Calculated properties

Crystal & Space group & Method & Remark & Result \\
\hline
cesium potassium gold antimonide (CsKAuSb) & No. 11 & r²SCAN+D3(BJ)-ATM & - & harmonic mean of the directional hole effective masses 1.297 mₑ \\
In3Al3As4Sb2 & No. 8 & HISS+SOC & - & harmonic mean of the directional hole effective masses 0.199 mₑ \\
MgSiPSb & No. 24 & PBEsol & - & harmonic mean of the directional hole effective masses 0.231 mₑ; G_H 23.98 GPa; VRH Young's modulus 62.96 GPa; polycrystalline Poisson's ratio ν (Hill average) 0.313; longitudinal wave velocity of the polycrystalline aggregate 5.061 km/s \\
LuInB2O6 & R-3 & PBEsol & - & harmonic mean of the directional hole effective masses 1.477 mₑ; G_H 69.08 GPa; VRH Young's modulus 181.2 GPa; maximum zone-centre vibrational frequency of the computational cell 1222 cm^-1; excess enthalpy over a mechanical mixture of R-3c LuBO3 and R-3c InBO3 -0.762 meV/atom; polycrystalline Poisson's ratio ν (Hill average) 0.312 \\
potassium rhodium telluride (KRhTe2) & No. 164 & PBEsol & - & harmonic mean of the directional hole effective masses 0.589 mₑ; G_H 25.35 GPa; VRH Young's modulus 64.29 GPa; elastic modulus C11 97.28 GPa; elastic modulus C12 34.20 GPa \\
Mg3SSe2 & No. 156 & PBEsol & - & harmonic mean of the directional hole effective masses 0.774 mₑ; G_H 15.31 GPa; VRH Young's modulus 41.71 GPa; elastic modulus C11 73.13 GPa; elastic modulus C12 42.94 GPa \\
BNbO4 & No. 216 & r²SCAN+D3(BJ) & doubtful & harmonic mean of the directional hole effective masses 2.096 mₑ \\
Fr2AgGaF6 & Fm-3m & optB86b-vdW & doubtful & harmonic mean of the directional hole effective masses 2.361 mₑ \\
cesium calcium tantalum oxide (CsCa2TaO5) & No. 71 & PBEsol & doubtful & harmonic mean of the directional hole effective masses 1.744 mₑ \\
CuHg2AlSe2S2 & Fmm2 & HISS & - & harmonic mean of the directional hole effective masses 0.330 mₑ; excess enthalpy over a mechanical mixture of I-42m CuHg2AlS4 and I-42m CuHg2AlSe4 7.827 meV/atom \\
Rb2Li2MgZnSe4 & C222 & r²SCAN+D3(BJ)-ATM & doubtful & harmonic mean of the directional hole effective masses 1.105 mₑ \\
scandium indium aluminum nitride (Sc2InAlN4) & No. 12 & PBEsol & - & harmonic mean of the directional hole effective masses 0.686 mₑ; G_H 129.0 GPa; VRH Young's modulus 320.8 GPa; polycrystalline Poisson's ratio ν (Hill average) 0.244; longitudinal wave velocity of the polycrystalline aggregate 8.316 km/s \\
K2Na2SeTe & No. 99 & SCAN & doubtful & harmonic mean of the directional hole effective masses 0.860 mₑ \\
zinc cadmium oxide (ZnCd2O3) & No. 36 & HSE06 & - & harmonic mean of the directional hole effective masses 0.517 mₑ; excess enthalpy over a mechanical mixture of P63mc ZnO and P63mc CdO 3.575 meV/atom \\
LiZnSbO4 & No. 82 & MS-PBEl & doubtful & harmonic mean of the directional hole effective masses 4.959 mₑ \\
PbSi5C6 & No. 25 & GLLB-SC & - & harmonic mean of the directional hole effective masses 0.725 mₑ \\